Computed values

formula; symmetry; functional; lowest ω_opt(Γ) (< 0 if imaginary) [cm⁻¹]
monoclinic Sr₂ZrTiO₆; Pm; SevenNet-0 (machine-learned potential); 43.15